First-principles data

Compound, Symmetry, Method, Remark, net magnetic moment μ [μ_B/atom]
CrFeGd2O6 double perovskite, -, r²SCAN+U, the magnetic order is undecided, 1.60
Ga2BiO5, No. 129, r²SCAN+rVV10, the magnetic order is undecided, 0.12
BeSi2Sb2, C2, r²SCAN+rVV10, -, 0.00
NiAu2ZrO4, Pm, r²SCAN+U, the magnetic order is undecided, 0.16
Cu11Cr, No. 13, r2SCAN meta-GGA, -, 0.00
AlK3Sb2, No. 72, r²SCAN+rVV10, -, 0.00
CrAuCuO5, No. 2, r²SCAN+U, the magnetic order is undecided, 0.00
AuInGa2O6, P-1, r2SCAN meta-GGA, -, 0.00
ZrKRb2SeClF4, No. 107, r2SCAN meta-GGA, -, 0.00
Cu3Na3O4, No. 12, r²SCAN+U, -, 0.00
NiSr4O5, No. 83, r²SCAN+U, -, 0.00
BeTh2Si, No. 160, r2SCAN meta-GGA, the magnetic order is undecided, 0.03